Simulation summary

[r²SCAN-D4//ωB97X-D3(BJ)] gas-phase dissociative ionization e⁻ + Fe(CO)3(CNMe) → Fe(CO)3 + CNMe⁺ + 2 e⁻, CNMe: methyl isocyanide (remark: not checked against measurements; a ground state's spin is unsure): thermochemical threshold energy at 0 K = 12.90 eV
[B2GP-PLYP-D3(BJ)//ωB97X-D3(BJ)] gas-phase dissociative ionization e⁻ + Rh(hfac)(CO)2 → Rh(hfac)(CO)⁺ + CO + 2 e⁻, hfac: hexafluoroacetylacetonato (remark: not checked against measurements): thermochemical threshold energy at 0 K = 11.05 eV